Calculated properties

metathesis reaction SiH2I2 + SiF4 → SiHFI2 + SiHF3 in the gas phase by transition-state theory with Eckart tunneling on r²SCAN-D4//ωB97X-D3(BJ) (remark: not checked against measurements) => log10 of the high-pressure-limit rate constant (cm³ molecule⁻¹ s⁻¹) at 100 °C -37.4, log10 of the high-pressure-limit rate constant (cm³ molecule⁻¹ s⁻¹) at 200 °C -32.6, log10 of the high-pressure-limit rate constant (cm³ molecule⁻¹ s⁻¹) at 300 °C -29.4, log10 of the high-pressure-limit rate constant (cm³ molecule⁻¹ s⁻¹) at 400 °C -27.1
gas-phase abstraction Ti(N(CH3)2)2Cl2 + NH2 → Ti(CH3NCH2)(N(CH3)2)Cl2 + NH3 by transition-state theory with Eckart tunneling on r²SCAN-D4//ωB97X-D3(BJ) (remark: not checked against measurements) => log10 of the high-pressure-limit rate constant (cm³ molecule⁻¹ s⁻¹) at 100 °C -12.9, log10 of the high-pressure-limit rate constant (cm³ molecule⁻¹ s⁻¹) at 200 °C -13.2, log10 of the high-pressure-limit rate constant (cm³ molecule⁻¹ s⁻¹) at 300 °C -13.3, log10 of the high-pressure-limit rate constant (cm³ molecule⁻¹ s⁻¹) at 400 °C -13.4
vapor-phase protolysis WOF4 + CH3CH(CH3)OH -> WO(CH3CH(CH3)O)F3 + HF by transition-state theory with Eckart tunneling on CCSD(T)//ωB97X-D3(BJ) (remark: the same calculation in ωB97M-V missed its lab check on rates; overstated, as the saddle lies below the reactants; its basis overbinds saddles with such heavy atoms, so the barrier is probably too low) => log10 of the high-pressure-limit rate constant (cm³ molecule⁻¹ s⁻¹) at 100 °C -13.6, log10 of the high-pressure-limit rate constant (cm³ molecule⁻¹ s⁻¹) at 200 °C -13.9, log10 of the high-pressure-limit rate constant (cm³ molecule⁻¹ s⁻¹) at 300 °C -14.1, log10 of the high-pressure-limit rate constant (cm³ molecule⁻¹ s⁻¹) at 400 °C -14.2
metathesis reaction ZrH2Cl2 + SiH4 → ZrH3Cl + SiH3Cl in the gas phase by transition-state theory with Eckart tunneling on PW6B95-D3(BJ)//ωB97X-D3(BJ) (remark: not checked against measurements) => log10 of the high-pressure-limit rate constant (cm³ molecule⁻¹ s⁻¹) at 100 °C -27.8, log10 of the high-pressure-limit rate constant (cm³ molecule⁻¹ s⁻¹) at 200 °C -24.2, log10 of the high-pressure-limit rate constant (cm³ molecule⁻¹ s⁻¹) at 300 °C -22.2, log10 of the high-pressure-limit rate constant (cm³ molecule⁻¹ s⁻¹) at 400 °C -20.9
gas-phase formation of SiH3Cl and HCl from SiH2Cl2 and H2 by protonolysis by transition-state theory with Eckart tunneling on CCSD(T)//ωB97X-D3(BJ) (remark: the same calculation in ωB97M-V missed its lab check on rates) => log10 of the high-pressure-limit rate constant (cm³ molecule⁻¹ s⁻¹) at 100 °C -43.7, log10 of the high-pressure-limit rate constant (cm³ molecule⁻¹ s⁻¹) at 200 °C -36.9, log10 of the high-pressure-limit rate constant (cm³ molecule⁻¹ s⁻¹) at 300 °C -32.5, log10 of the high-pressure-limit rate constant (cm³ molecule⁻¹ s⁻¹) at 400 °C -29.4
gas-phase ligand exchange Cu(P(CH3)3)(acac) + BH3 → CuH(P(CH3)3) + BH2OC(CH3)(CHC(CH3)(O)), acac: acetylacetonate by transition-state theory with Eckart tunneling on PBE0-D3(BJ)//ωB97X-D3(BJ) (remark: not checked against measurements) => log10 of the high-pressure-limit rate constant (cm³ molecule⁻¹ s⁻¹) at 100 °C -16.5, log10 of the high-pressure-limit rate constant (cm³ molecule⁻¹ s⁻¹) at 200 °C -16.0, log10 of the high-pressure-limit rate constant (cm³ molecule⁻¹ s⁻¹) at 300 °C -15.6, log10 of the high-pressure-limit rate constant (cm³ molecule⁻¹ s⁻¹) at 400 °C -15.3
gas-phase formation of MoO(OH)4 and HCl from MoO(OH)3Cl and H2O by protonolysis by transition-state theory with Eckart tunneling on CCSD(T)//ωB97X-D3(BJ) (remark: the same calculation in ωB97M-V missed its lab check on rates; its basis overbinds saddles with such heavy atoms, so the barrier is probably too low) => log10 of the high-pressure-limit rate constant (cm³ molecule⁻¹ s⁻¹) at 100 °C -16.0, log10 of the high-pressure-limit rate constant (cm³ molecule⁻¹ s⁻¹) at 200 °C -15.5, log10 of the high-pressure-limit rate constant (cm³ molecule⁻¹ s⁻¹) at 300 °C -15.2, log10 of the high-pressure-limit rate constant (cm³ molecule⁻¹ s⁻¹) at 400 °C -14.9
gas-phase formation of BH2Cl and HCl from BHCl2 and H2 by protonolysis by transition-state theory with Eckart tunneling on CCSD(T)//ωB97X-D3(BJ) (remark: the same calculation in ωB97M-V missed its lab check on rates) => log10 of the high-pressure-limit rate constant (cm³ molecule⁻¹ s⁻¹) at 100 °C -32.7, log10 of the high-pressure-limit rate constant (cm³ molecule⁻¹ s⁻¹) at 200 °C -28.3, log10 of the high-pressure-limit rate constant (cm³ molecule⁻¹ s⁻¹) at 300 °C -25.4, log10 of the high-pressure-limit rate constant (cm³ molecule⁻¹ s⁻¹) at 400 °C -23.3